Simulation summary

## amorphous In-Ga oxide (In:Ga = 3:1), O atom (bonded to 3 In and 1 Ga; 2.86 Å from the defect) at an O vacancy (charge 0; the missing O was bonded to 4 In; nearest metals In at 1.7 Å, In at 2.3 Å, In at 2.6 Å, In at 2.7 Å and Ga at 2.9 Å)
LAK on r2SCAN geometries results
remark: such values missed their lab check; a learned potential made the glass; it may ionize in a larger cell
¹⁷O C_Q: 3.21 MHz

## In-Zn-O in the amorphous phase (In:Zn at. ratio 1:3), O atom (bonded to 2 In and 2 Zn; 3.16 Å from the defect) at an O vacancy (charge +2; the missing O was bonded to 3 In and 1 Zn; nearest metals In at 2.0 Å, Zn at 2.3 Å, In at 2.4 Å, In at 2.7 Å and In at 3.5 Å)
r²SCAN results
remark: such values missed their lab check; a learned potential made the glass; includes a lasting rearrangement of the glass
¹⁷O C_Q: 2.58 MHz
asymmetry ηQ of the quadrupole coupling tensor: 0.36

## In₂O₃ in the amorphous state, O atom (bonded to 4 In; 3.11 Å from the defect) at an O vacancy with one H 2.8 Å away (charge -1; as H on metal; the missing O was bonded to 4 In; the metals nearest to the vacant site are In at 1.8 Å, In at 2.1 Å, In at 2.1 Å, In at 2.6 Å and In at 3.7 Å)
LAK on r2SCAN geometries results
remark: such values missed their lab check; a learned potential made the glass; it may ionize in a larger cell; metals trap two of the electrons, and in HSE06 such forms are almost never as stable as charge +1
¹⁷O C_Q: -2.24 MHz

## In-Ga-O in the amorphous phase (In:Ga at. ratio 1:5), O atom (bonded to 1 In and 2 Ga at 1.86 to 2.10 Å), no defects, quench #7
LAK on r2SCAN geometries results
remark: such values missed their lab check; a learned potential made the glass
¹⁷O C_Q: 4.30 MHz

## amorphous In-Ga-Zn oxide (In:Ga:Zn = 4:1:1), O atom (bonded to 4 In; 3.88 Å from the defect) at an O vacancy with one H 2.6 Å away (charge -1; as H on metal; the missing O was bonded to 3 In and 1 Zn; the metals nearest to the vacant site are Ga at 1.7 Å, In at 1.7 Å, In at 2.5 Å, In at 2.9 Å and Zn at 3.2 Å)
r²SCAN results
remark: such values missed their lab check; a learned potential made the glass; metals trap two of the electrons, and in HSE06 such forms are almost never as stable as charge +1
¹⁷O C_Q: -2.57 MHz
asymmetry ηQ of the quadrupole coupling tensor: 0.57

## InGaZnO₄ in the amorphous state, O atom (bonded to 2 In and 2 Ga; 2.86 Å from the defect) (the higher in coupling of 2 such) at an O vacancy with one H 3.5 Å away (charge -1; as H on metal; the missing O was bonded to 3 In and 1 Zn; the metals nearest to the vacant site are Zn at 1.5 Å, Zn at 1.7 Å, Zn at 1.8 Å, Zn at 2.4 Å and Zn at 3.2 Å)
LAK on r2SCAN geometries results
remark: such values missed their lab check; a learned potential made the glass; metals trap two of the electrons, and in HSE06 such forms are almost never as stable as charge +1; includes a lasting rearrangement of the glass
¹⁷O C_Q: 2.14 MHz

## In-Zn-O in the amorphous phase (In:Zn at. ratio 1:2), O atom (bonded to 2 In and 2 Zn; 3.46 Å from the defect) at interstitial H (charge +1; as a hydroxyl; nearest metals Zn at 2.5 Å, Zn at 2.5 Å, Zn at 2.7 Å, Zn at 2.7 Å and In at 2.8 Å)
LAK on r2SCAN geometries results
remark: such values missed their lab check; a learned potential made the glass
¹⁷O C_Q: 1.67 MHz

## amorphous In-Ga oxide (In:Ga = 2:1), O atom (bonded to 3 In and 1 Ga; 3.41 Å from the defect) at an O vacancy (charge 0; the missing O was bonded to 3 In; nearest metals In at 1.7 Å, In at 2.0 Å, In at 2.2 Å, In at 3.2 Å and In at 3.3 Å)
r²SCAN results
remark: such values missed their lab check; a learned potential made the glass
¹⁷O C_Q: 2.17 MHz
asymmetry ηQ of the quadrupole coupling tensor: 0.38

## a-InGaZnO (In:Ga:Zn = 3:2:1), O atom (bonded to 2 In and 2 Ga; 2.71 Å from the defect) at an O vacancy holding two H (charge 0; as two H on metals; the missing O was bonded to 2 In, 1 Ga and 1 Zn; nearest metals Zn at 1.7 Å, Ga at 2.0 Å, In at 2.8 Å, In at 2.8 Å and In at 3.2 Å)
HSE06 on r2SCAN geometries results
remark: such values missed their lab check; a learned potential made the glass; includes a lasting rearrangement of the glass
¹⁷O C_Q: 4.15 MHz

## a-InGaZnO (In:Ga:Zn = 2:1:3), O atom (bonded to 2 In and 2 Zn; 3.02 Å from the defect) at interstitial H (charge +1; as a hydroxyl; nearest metals Zn at 2.4 Å, In at 2.5 Å, Zn at 2.7 Å, In at 2.7 Å and Ga at 3.0 Å)
r²SCAN results
remark: such values missed their lab check; a learned potential made the glass; includes a lasting rearrangement of the glass
¹⁷O C_Q: -3.18 MHz
asymmetry ηQ of the quadrupole coupling tensor: 0.66

## amorphous In-Zn oxide (In:Zn = 2:1), O atom (bonded to 4 Zn; 2.75 Å from the defect) at interstitial H (charge +1; as a hydroxyl; nearest metals Zn at 2.4 Å, Zn at 2.5 Å, Zn at 2.5 Å, In at 2.8 Å and Zn at 2.9 Å)
HSE06 on r2SCAN geometries results
remark: such values missed their lab check; a learned potential made the glass
¹⁷O C_Q: -1.36 MHz

## amorphous In-Ga-Zn oxide (In:Ga:Zn = 2:3:1), O atom (bonded to 1 In and 2 Ga; 3.84 Å from the defect) at an O vacancy (charge +2; the missing O was bonded to 1 In and 2 Ga; nearest metals Ga at 2.2 Å, In at 2.2 Å, Ga at 2.8 Å, Zn at 3.0 Å and In at 3.1 Å)
r²SCAN results
remark: such values missed their lab check; a learned potential made the glass
¹⁷O C_Q: 5.18 MHz
asymmetry ηQ of the quadrupole coupling tensor: 0.38

## Ga-Zn-O in the amorphous phase (Ga:Zn at. ratio 1:5), O atom (neighbours Zn at 1.84 Å (which has 4 O), Zn at 1.88 Å (4 O), Zn at 1.89 Å (4 O); 3.46 Å from the defect) at an O vacancy holding one H (charge -1; as H on metal; the missing O was bonded to 4 Zn; nearest metals Zn at 1.6 Å, Zn at 1.8 Å, Zn at 2.1 Å, Zn at 2.3 Å and Zn at 3.1 Å)
HSE06 on r2SCAN geometries results
remark: such values missed their lab check; a learned potential made the glass; it may ionize in a larger cell; metals trap two of the electrons, and in HSE06 such forms are almost never as stable as charge +1
¹⁷O C_Q: 4.75 MHz
asymmetry ηQ of the quadrupole coupling tensor: 0.18

## In-Zn-O in the amorphous phase (In:Zn at. ratio 5:1), O atom (bonded to 3 In and 1 Zn; 3.41 Å from the defect) at an O vacancy (charge 0; the missing O was bonded to 3 In; nearest metals In at 1.5 Å, In at 1.9 Å, In at 2.7 Å, In at 2.8 Å and Zn at 2.9 Å)
LAK on r2SCAN geometries results
remark: such values missed their lab check; a learned potential made the glass
¹⁷O C_Q: 2.00 MHz

## a-InGaZnO (In:Ga:Zn = 1:4:1), O atom (bonded to 2 Ga and 2 Zn; 2.98 Å from the defect) at an O vacancy (charge +2; the missing O was bonded to 2 Ga and 1 Zn; nearest metals Zn at 2.0 Å, Ga at 2.4 Å, Ga at 3.0 Å, Zn at 3.5 Å and In at 3.6 Å)
LAK on r2SCAN geometries results
remark: such values missed their lab check; a learned potential made the glass
¹⁷O C_Q: 3.08 MHz

## In-Ga-O in the amorphous phase (In:Ga at. ratio 1:2), O atom (bonded to 1 In and 2 Ga; 3.82 Å from the defect) at interstitial H (charge -1; as a hydroxyl; nearest metals Ga at 2.5 Å, In at 2.7 Å, Ga at 2.8 Å, Ga at 3.0 Å and In at 3.1 Å)
r²SCAN results
remark: such values missed their lab check; a learned potential made the glass; metals trap two of the electrons, and in HSE06 such forms are almost never as stable as charge +1
¹⁷O C_Q: 5.26 MHz
asymmetry ηQ of the quadrupole coupling tensor: 0.30

## amorphous Ga-Zn oxide (Ga:Zn = 2:1), O atom (bonded to 2 Ga and 1 Zn; to 2 Ga and 2 Zn without the defect; 3.05 Å from the defect) at an O vacancy (charge 0; the missing O was bonded to 2 Ga and 2 Zn; nearest metals Ga at 1.6 Å, Ga at 1.8 Å, Zn at 2.5 Å, Zn at 2.6 Å and Zn at 2.8 Å)
HSE06 on r2SCAN geometries results
remark: such values missed their lab check; a learned potential made the glass
¹⁷O C_Q: 2.68 MHz

## In-Zn-O in the amorphous phase (In:Zn at. ratio 1:5), O atom (bonded to 1 In and 3 Zn; 2.85 Å from the defect) at interstitial H (charge -1; as H on metal; nearest metals Zn at 1.7 Å, Zn at 1.7 Å, Zn at 1.7 Å, Zn at 3.3 Å and Zn at 3.4 Å)
LAK on r2SCAN geometries results
remark: such values missed their lab check; a learned potential made the glass; usually not the lowest form at this charge
¹⁷O C_Q: -1.07 MHz

## Ga-Zn-O in the amorphous phase (Ga:Zn at. ratio 5:1), O atom (bonded to 3 Ga; 2.66 Å from the defect) (the higher in coupling of 2 such) at an O vacancy holding two H (charge 0; as two H on metals; the missing O was bonded to 3 Ga; nearest metals Ga at 1.7 Å, Ga at 1.9 Å, Ga at 2.3 Å, Ga at 3.3 Å and Ga at 3.4 Å)
LAK on r2SCAN geometries results
remark: such values missed their lab check; a learned potential made the glass
¹⁷O C_Q: 5.79 MHz

## Ga₂O₃ in the amorphous state, O atom (bonded to 3 Ga; 3.24 Å from the defect) at an O vacancy (charge 0; the missing O was bonded to 3 Ga; nearest metals Ga at 1.4 Å, Ga at 1.5 Å, Ga at 2.3 Å, Ga at 3.3 Å and Ga at 3.3 Å)
LAK on r2SCAN geometries results
remark: such values missed their lab check; a learned potential made the glass
¹⁷O C_Q: 4.97 MHz

## a-InGaZnO (In:Ga:Zn = 5:1:6), O atom (bonded to 2 In and 1 Ga; 3.74 Å from the defect) at an O vacancy holding one H (charge -1; as H on metal; the missing O was bonded to 4 In; nearest metals In at 1.5 Å, In at 2.1 Å, In at 2.2 Å, In at 2.5 Å and Zn at 3.7 Å)
HSE06 on r2SCAN geometries results
remark: such values missed their lab check; a learned potential made the glass; it may ionize in a larger cell; metals trap two of the electrons, and in HSE06 such forms are almost never as stable as charge +1
¹⁷O C_Q: 4.39 MHz

## a-InGaZnO (In:Ga:Zn = 1:1:2), O atom (bonded to 2 In and 2 Zn; 2.58 Å from the defect) at an O vacancy with one H 2.1 Å away (charge -1; as H on metal; the missing O was bonded to 2 Ga and 1 Zn; the metals nearest to the vacant site are Ga at 1.4 Å, Ga at 1.4 Å, Zn at 2.1 Å, In at 3.1 Å and Zn at 3.1 Å)
r²SCAN results
remark: such values missed their lab check; a learned potential made the glass; metals trap two of the electrons, and in HSE06 such forms are almost never as stable as charge +1
¹⁷O C_Q: 1.67 MHz
asymmetry ηQ of the quadrupole coupling tensor: 0.35

## Ga-Zn-O in the amorphous phase (Ga:Zn at. ratio 1:1), O atom (bonded to 3 Ga; 2.90 Å from the defect) at an O vacancy (charge +2; the missing O was bonded to 2 Ga and 1 Zn; nearest metals Zn at 2.0 Å, Ga at 2.2 Å, Ga at 2.9 Å, Zn at 3.3 Å and Ga at 3.5 Å)
r²SCAN results
remark: such values missed their lab check; a learned potential made the glass
¹⁷O C_Q: 6.26 MHz
asymmetry ηQ of the quadrupole coupling tensor: 0.43

## a-InGaZnO (In:Ga:Zn = 10:1:1), O atom (bonded to 4 In at 2.07 to 2.34 Å), no defects, quench #7
LAK on r2SCAN geometries results
remark: such values missed their lab check; a learned potential made the glass
¹⁷O C_Q: -2.61 MHz